Computed values

When the neutral V$_{Bi}$ defect (6-fold site) in ikunolite (Bi$_{4}$S$_{3}$) (28-atom host supercell) is calculated with HSE12, the density of states within about 0.4 eV of the Fermi level is 0.207 states/eV per atom.

When the neutral Si$_{Mg}$ defect in barium magnesium silver silicide (BaMg$_{2}$AgSi) [I4mm, no. 107] (25-atom host supercell) is calculated with HSE06, the density of states within about 0.4 eV of the Fermi level is 0.352 states/eV per atom.